Computed values

Compound & Space group & System & Theory & Remark & Result \\
\hline
wurtzite GaN & P63mc & Fe on Ga's site next to interstitial Li, charge +1, spin 5/2, about Cs symmetry, nucleus: N with 3 Ga at 1.94 to 1.95 Å and 1 Fe at 1.96 Å, 1.96 Å from the atom with the most spin, mean of 2 alike & PBEsol on HSE06 geometries & - & ¹⁴N isotropic hyperfine coupling constant 4.15 MHz; ¹⁴N anisotropic hyperfine constant b (A∥ = a + 2b) 0.99 MHz; ¹⁴N nuclear quadrupole coupling constant -0.69 MHz; spin density integrated over the atom's Voronoi cell 0.206 electrons \\
zinc blende AlP & - & Sr incorporated on the Al sublattice & r2SCAN with HSE06 band edges + a polaron self-interaction correction & may be too deep; this method missed its lab check & acceptor level (0/−1) above E$_v$ 1.07 eV; acceptor level (0/−1) below E$_c$ 1.21 eV \\
amorphous InGaZnO_x (In/Ga/Zn molar ratio 1/4/1) & - & Zn atom (bonded to 4 O; 3.10 Å from the defect) at interstitial H (charge -1; as H on metal; nearest metals In at 1.9 Å, Ga at 1.9 Å, Zn at 2.6 Å, Ga at 2.8 Å and Zn at 3.1 Å) & LAK on r2SCAN geometries & such values missed their lab check; a learned potential made the glass; usually not the lowest form at this charge; includes a lasting rearrangement of the glass & electric quadrupole interaction constant C_Q(⁶⁷Zn) 16.8 MHz \\
Nb & Im-3m & free-standing 0.7 nm thick (110) film, 3 atomic layers, with 6.4 H atoms/nm² adsorbed in an ordered layer on the top face & r2SCAN & - & relaxed interlayer distance between layers 1 and 2 from the top 2.323 Å; relaxed interlayer distance between layers 2 and 3 from the top 2.270 Å \\
hexagonal La$_2$O$_3$ & P$\bar{3}$m1 & Y incorporated on the La sublattice, charge -1, spin 1/2, about Cs symmetry, nucleus: La with 7 O at 2.37 to 2.90 Å, 3.73 Å from the atom with the most spin, mean of 2 alike & DD-PBE0 on HSE06 geometries & the defect's images may have set the spin's place & spin density integrated over the atom's Voronoi cell 0.074 electrons \\
hydroxylated β-Ga$_2$O$_3$(010) with 5.8 terminal and 5.8 bridging OH/nm² & - & reaction O-H* + SnCl4 → O-SnCl3* + HCl (first ligand exchange), 1.37 nm² cell & HSE06-D3(BJ)//r2SCAN+rVV10 & r2SCAN+rVV10 missed its lab check on barriers; the path ends above the lowest product, and the step's own rise may be far lower & E$_a$,overall incl. desorption (largest energy increase from any state to a later one) 1.42 eV \\
α-cristobalite SiO$_2$(101) surface with 4.9 single silanol groups/nm² & - & reaction Mg-O-H* + InMe3 → Mg-O-InMe2* + CH4 (next cycle's ligand exchange; following O-H* + MgCp2 → O-Mg(C5H5)* + CpH and then O-Mg(C5H5)* + H2O → O-Mg(OH)* + CpH; the grafted Mg is bonded to two O and one OH of the surface), 1.63 nm² cell & r2SCAN+rVV10 & the reference surface relaxed to a lower form; the starting fragment isn't quite the equation's & E$_{HOMO}$ (slab, vs. vacuum, after reaction, any gas product removed) -6.36 eV; E$_{LUMO}$ − E$_{vac}$ of the slab after reaction, with any gaseous byproduct removed -1.39 eV; outward dipole moment change Δμ per cell after the reaction step, relative to the surface before it, excluding any gas-phase product -0.10 e Å \\
Si-O hydrolysis of Si(OH)$_3$-OZr(OH)$_3$ (Zr silicate cluster) aided by H$_3$PO$_4$(aq) & - & 3 further explicit waters, etchant at 1 mol/L, associative path & ωB97M-V/C-PCM//B3LYP-D4 & this method missed its lab check; the metal has fewer neighbors than in many solids, so may react far more easily than its film; the metal may hold too few waters; forms with a further bridge, which can be much lower, were left out & ΔG‡(25 °C, largest rise from reactants or any earlier minimum) 85.5 kJ/mol; log10(k$_{Eyring}$/s⁻¹) per bond at 25 °C with 1 mol/L etchant -2.2 \\
GaAs & - & interstitial Ir atom, charge +2, spin 1/2, about Cs symmetry, nucleus: Ir with 4 As at 2.42 to 2.46 Å and 1 Ga at 2.43 Å, part of the defect and with the most spin & DD-PBE0 on HSE06 geometries & transition-metal guests' couplings missed their lab check; the orbital term is left out, and may be large; the isotropic part lacks core polarization & anisotropic ¹⁹³Ir hyperfine constant b (A∥ = a + 2b) 16.7 MHz \\
unsupported ultrathin film of rutile-phase TiO$_2$ (P42/mnm) consisting of 6 cation planes parallel to (110) & - & 2×1 cell, bare, doped with 1 La for Ti and 1 interstitial H per 38 Å² cell, dopants in the outermost cation layer & LDA on r2SCAN+rVV10 geometries & the same calculation in r2SCAN+rVV10 missed its lab check & E$_{seg}$(La) relative to mid-slab sites (negative if the segregated site is preferred) -1.918 eV per La \\
amorphous InGaZnO_x (In/Ga/Zn molar ratio 2/1/2) & - & O atom (bonded to 2 In and 2 Zn; to 2 In and 1 Zn without the defect; 3.46 Å from the defect) at an O vacancy (charge +2; the missing O was bonded to 1 In, 1 Ga and 1 Zn; nearest metals Ga at 1.9 Å, Zn at 2.0 Å, In at 2.6 Å, Ga at 3.3 Å and Ga at 3.3 Å) & r2SCAN & not checked against measurements; a learned potential made the glass; includes a lasting rearrangement of the glass; without the cell's charged background, about 0.2 eV higher per unit of positive charge; with the core hole its sign may differ & O 1s BE shift (initial state only) vs. mean O BE of the defect-free film -0.25 eV; initial-state ΔBE(O 1s) vs. the same atom without the defect 0.39 eV \\
PH3 adsorbed on Al/Ru-terminated RuAl(110) & - & - & rev-vdW-DF2 & some starts fell apart, so it may be short-lived & nearest surface Ru distance from adsorbate P 2.30 Å; intramolecular P–H bond length of the adsorbed species 1.43 Å \\
α-Al$_2$O$_3$ & R$\bar{3}$c & Ca–vacancy complex (Ca$_{\mathrm{Al}}$–V$_{\mathrm{Al}}$), charge -3, spin 1/2, about C1 symmetry, nucleus: Al with 6 O at 1.83 to 1.97 Å, part of the defect, 3.7 Å from the atom with the most spin & r2SCAN on HSE06 geometries & the isotropic part lacks core polarization & ²⁷Al Fermi contact coupling A$_{iso}$ -0.11 MHz; axial part b of the aluminum-27 hyperfine interaction (A∥ = A$_{iso}$ + 2b) 0.31 MHz \\
bare Al(111) & - & ordered monolayer of the amine C10H6F17N (R-NH2 → RNH2*, R = 1H,1H,2H,2H-perfluorodecyl) & r2SCAN+rVV10 on rev-vdW-DF2 geometries & this kind of calculation missed its lab check & packing density with the lowest energy per molecule among 2.42, 2.9 and 3.63 2.42 molecules/nm² \\
gas-phase dissociative electron attachment e⁻ + MnCp(CO)2(OH2) → Mn(CO)2(OH2)⁻ (as loosely held pieces) + Cp & - & - & PBE0-D3(BJ)//ωB97X-D3(BJ) & not checked against measurements; the double hybrid and the other functionals disagree; a ground state's spin is unsure & minimum energy thermochemically required for the reaction at 0 K 2.65 eV \\
MgO & - & Ga–Ti complex (Ga$_{\mathrm{Mg}}$–Ti$_{\mathrm{Mg}}$), in its lowest form at each charge & r2SCAN & the supercell may bias an open shell's anisotropy; not checked against measurements & lowest eigenvalue of the elastic dipole tensor in charge state -1, with the Fermi level at the VBM (positive for lattice expansion) 10.6 eV; P$_2$ (principal elastic dipole components ordered P$_1$ ≤ P$_2$ ≤ P$_3$, positive = expansive), q = -1, E$_F$ = E$_{VBM}$ 17.5 eV; largest principal elastic dipole component, q = -1, Fermi level referenced to and set at the VBM (positive sign for lattice dilation) 20.6 eV \\
bixbyite In2O3 & Ia-3 & Zn on In's site next to interstitial H, on the In site with 6 O neighbours at a mean 2.19 Å, net spin 1 μB at charge +1 and 0 μB at charge 0, in a metastable form at charge +1 & r2SCAN & the host also self-traps holes; such energies were too low in their lab check & vertical optical ionization energy, hole to the valence band, initial charge state +1 0.55 eV \\
third TS in breaking the Si-O bond of the SiO$_2$ model cluster SiF$_3$-OSiH$_3$ with F⁻ ions in water & - & 6 further explicit waters, etchant at 1 mol/L, associative path; at this point: H transfer & B3LYP-D4/C-PCM & - & Si–O(leaving group) distance 1.765 Å; magnitude of the imaginary vibrational frequency 422 cm⁻¹ \\
HF/F-covered γ-TiAl(110) (Al-terminated, 21.2 F/nm²) & - & 1.37 nm² cell & optB88-vdW//rev-vdW-DF2 & the same calculation in rev-vdW-DF2 missed its lab check on clean surfaces; the surface itself rearranges; an adsorbed state may be short-lived; the layer has a lower arrangement that the search missed; may include a further rebuilding of the surface; the layer is metastable & adsorption energy, with more negative values meaning stronger binding -0.63 eV \\
Os & P6$_3$/mmc & Be impurity & RPBE on r2SCAN geometries & the same calculation in r2SCAN missed its lab check on differences between solutes & activation energy for vacancy-mediated diffusion at equilibrium, referenced to the most stable site 5.09 eV \\
H-covered Si(001)-2×1, strained by −1.5% in its plane & - & neutral Te atom on Si's site, 2.29 nm² cell & HSE06-D3(BJ)//r2SCAN+rVV10 & r2SCAN+rVV10 missed its lab check; includes a rearrangement of the surface; its electronic state is in doubt & E$_{seg}$(9→3), site below a dimer row, negative = favourable -0.53 eV \\
reaction chd* → cyclo[CH2CHCHCHCHCH]* + H* on Rh(111) precovered with 1.9 acac per nm² & - & 1.57 nm² cell, acac: acetylacetonate, chd: 1,3-cyclohexadiene & RPBE//rev-vdW-DF2 & - & activation energy from the adsorbed reactant 0.47 eV \\
bare Cu2O(111) & - & Si atom (in SiH3; bonded to 3 H, and to O and 2 Cu of the surface) of reacted Si2H6 (split into SiH3 (on Cu and O) and SiH3 (on Cu)), coverage 0.81 per nm² & r2SCAN on r2SCAN+rVV10 geometries & another termination may be more stable; the surface is metastable, as it has a lower form; includes a rearrangement of the slab; other products may be lower & Si Bader charge (ground state) 2.68 e; QTAIM charge of Si in the presence of the core hole, including the hole's charge 1.76 e; increase in the adsorbate's Bader electron population with the core hole (an overestimate of the charge transfer) 0.61 \\
amorphous InGaZnO_x (In/Ga/Zn molar ratio 1/1/2) & - & O atom (neighbours Zn at 1.85 Å (which has 3 O), Zn at 2.02 Å (4 O), Zn at 2.02 Å (4 O), In at 2.14 Å (5 O)), defect-free, quenched sample 7, rearranged to a lower form, 1 eV broadening, energy scale calibrated to ZnO's measured peak & r2SCAN with half a core hole & such values missed their lab check; a learned potential made the glass & leading-edge position of the O K-edge XAS at σ$_{abs}$ = 0.25 Mb 532.23 eV; O K-edge absorption centroid position in the 528–548 eV window 539.05 eV; position of the 1st of 3 absorption peaks at the O K edge 534.4 eV; energy position of oxygen K-edge XANES peak 2 of 3 537.8 eV; energy position of peak 3 of 3 in the O K-edge absorption spectrum 541.9 eV \\